First-principles data

rev-vdW-DF2 gives a freestanding sheet of ZnIn$_2$S$_4$ in P6$_3$mc (2-layer) (remark: doubtful) a workfunction of 7.01 eV. DFT-HSE06 gives the (010) surface plane of Ca$_2$N$_2$I in C2/c (6.1 Å thick film) (remark: doubtful: this k-mesh is coarse for a metal) a workfunction of 2.34 eV.